First-principles data

1. an O vacancy with added 2 F near the interface of amorphous SiO2 on amorphous InGaZnO4, 1.3 Å into the amorphous InGaZnO4 from interface 1: HISS (remark: one site in one model; not checked against measurements) binding energy (positive if bound) relative to 2 free F atoms (charge 0 before and after) 9.57 eV, binding energy (positive if bound) relative to 2 free F atoms (Fermi level at the CBM of amorphous InGaZnO4) 9.57 eV